First-principles data

compound	system	functional	remark	surface binding energy of the solute with respect to an interstitial site in bulk MoSi<sub>2</sub>, most stable site on either fracture surface, negative for binding [eV]
interstitial boron at the (114)/[1-10] symmetric tilt boundary in MoSi<sub>2</sub> (C11b structure)	solute coverage of one atom per 0.81 nm²	r2SCAN	not checked against measurements; the host has moments that may be an artifact; the fracture surfaces are metastable	-2.22